{"compound": "ordered SnS1.5Se0.5", "space_group": "No. 46", "system": "arsenic substituting for selenium, on 1 of 4 sublattice sites", "method": "DFT-LDA", "remark": "doubtful", "substitution energy [eV]": 1.60}